Simulation summary

NiPd₃Pt₄Sn₄ (space group Cm) by DFT-r2SCAN => calculated bandgap energy 0.00 eV
Mg₄Te₃S (space group Amm2) by DD-r²SCANH => calculated bandgap energy 3.23 eV
Fe2Pt2Pd5 (space group C2/m), (001) surface, 7.8 Å film by HISS => calculated bandgap energy 0.00 eV
V₂MoPd (space group P4/mmm), (110) facet, 4.3 Å thin film by DFT-PBEsol => calculated bandgap energy 0.00 eV
FeF2 (space group C2/m), (110) surface, 6.5 Å film by HISS (remark: not the ground state) => calculated bandgap energy 4.29 eV
MgBeSe₂ (space group I4̄2d), (110) facet, 6.0 Å thin film by DFT (LDA) => calculated bandgap energy 2.37 eV
YbPb₃ (space group Pm3̄m) by r²SCAN+SOC => calculated bandgap energy 0.00 eV [observed: band gap 0 eV (L1_2, a metal, no gap)]
Hf₂TaNbGe₂ (space group Immm), (100) facet, 7.6 Å thin film by v2-sregTM => calculated bandgap energy 0.00 eV
Ag₂GaAl₆ (space group C2/m), (100) facet, 16.9 Å thin film by WC => calculated bandgap energy 0.00 eV
MgHg₂Te₃ (space group Cmc2₁), (100) facet, 20.6 Å thin film by HISS => calculated bandgap energy 1.80 eV
KMg₂Cd₂As₃ (space group R3̄m) by DFT-HSE06 => calculated bandgap energy 0.81 eV
CoNiCu₂ (space group R3̄m), (112̄0) facet, 3.7 Å thin film by PBEsol+DMFT => calculated bandgap energy 0.00 eV
Ca5MgS6 (space group C2/m), (010) surface, 5.9 Å film by DFT-r2SCAN => calculated bandgap energy 1.99 eV
SrZn₂Al₅ (space group Immm), (100) facet, 10.4 Å thin film by vdW-DF3-opt2 => calculated bandgap energy 0.00 eV
Zr₄Pt₂NiPd (space group Pm) by DFT-HSE06 => calculated bandgap energy 0.00 eV
Heusler TiNi₂Sn, (110) facet, 6.4 Å thin film by HSE12s+SOC => calculated bandgap energy 0.00 eV [observed: bulk TiNi2Sn (Heusler, Fm-3m): band gap 0 eV (a metal, no gap)]
Au2Cu3Al2, (001) film, about 13 Å thick (on the ordered crystal's own axes), with In for the outermost Al by HISS => calculated bandgap energy 0.00 eV
VNi3 (space group Pmmn), (100) surface, 6.1 Å film by r²SCAN+rVV10 => calculated bandgap energy 0.00 eV
In₅PAs₂Sb₂ (space group Imm2), (100) facet, 8.8 Å thin film by DFT-HSE06 => calculated bandgap energy 1.47 eV
Ta₂NbGa₂ (space group P4/mbm) by WC => calculated bandgap energy 0.00 eV
L12 PtNi₃ by HSEsol => calculated bandgap energy 0.00 eV
scandium aluminate perovskite, (100) facet, 7.8 Å thin film by DFT (LDA) => calculated bandgap energy 3.18 eV
ZrNiGe (space group P6₃mc), (101̄0) facet, 14.1 Å thin film by HSEsol => calculated bandgap energy 0.00 eV
HgSb₂ (space group I4₁/amd), (110) facet, 10.3 Å thin film by HSE12s => calculated bandgap energy 0.00 eV